Calculated properties

Compound, Space group, System, Functional, Remark, Result
Zr₆C₄NO, C2/m, -, MACE-MPA-0 (machine-learned potential), -, formation enthalpy -1.38 eV/atom
Sc₆CuTeSe, P-6, -, HISS, -, V/N 21.0 A^3/atom
Sb₆STe₈, Cm, "sheet, 2 ML", HSE06+D3, doubtful, ionization potential (IP) 5.27 eV
MgRh₂Pt, P4/mmm, -, LDA, -, density of electronic states g(E) within roughly 0.4 eV on either side of the Fermi level 0.899 states/eV per atom